[PBE] Ir3Pd2Ni3Si4 (space group Pm): avg. NN distance (Ir) = 2.399 Å